Computed values

α-cristobalite SiO2(101) surface with a single-silanol density of 4.9 nm⁻², reaction O-Sb(OEt)2* + H2O → O-Sb(OH)(OEt)* + EtOH (co-reactant's ligand exchange; following O-H* + Sb(OEt)3 → O-Sb(OEt)2* + EtOH; the grafted Sb is bonded to one O of the surface), 1.63 nm² cell | rev-vdW-DF2//r2SCAN+rVV10 (remark: r2SCAN+rVV10 missed its lab check on barriers) | activation barrier (from the adsorbed state) 0.87 eV | transition-state energy (relative to the separated reactants) 0.13 eV | reverse barrier (from the adsorbed products) 0.03 eV | overall barrier (largest rise from any state to a later one, desorption included) 0.99 eV
clean Si(111) 2×2 surface with Si adatoms, reaction GeH3CH3(g) → GeH2CH3* + H* (dissociative adsorption; GeH2CH3 goes to the Si rest atom and H to the Si adatom) at an adatom and the nearest rest atom (bare Si and bare Si), 1.54 nm² cell | HSE06-D3(BJ)//r2SCAN+rVV10 (remark: r2SCAN+rVV10 missed its lab check on barriers) | activation barrier (from the adsorbed state) 0.77 eV | transition-state energy (relative to the separated reactants) 0.30 eV | reverse barrier 2.66 eV | overall barrier (largest rise from any state to a later one) 0.77 eV